Computed values

## SrBiBS4 (C2/m), -2.4% biaxial strain in the (100) plane
r²SCAN results
lattice constant a: 14.72 angstrom
unit-cell parameter b: 6.051 angstrom
c: 7.410 angstrom
volumetric mass density: 4.477 g/cm3
average nearest-neighbor distance: 2.187 angstrom
minimum first-shell coordination distance d_min of B: 1.788 angstrom